At the LAK on r2SCAN geometries level, a Ga atom (bonded to 4 O; to 5 O without the defect; 2.35 Å from the defect) at an O vacancy (charge +2; the missing O was bonded to 3 Ga and 1 Zn; nearest metals Ga at 2.1 Å, Zn at 2.3 Å, Ga at 2.4 Å, Ga at 2.4 Å and Ga at 3.1 Å) in a-InGaZnO₄ (low density, 5.53 g/cc) (remark: such values missed their lab check; a learned potential made the glass) shows a quadrupole coupling C_Q of ⁷¹Ga of -16.7 MHz.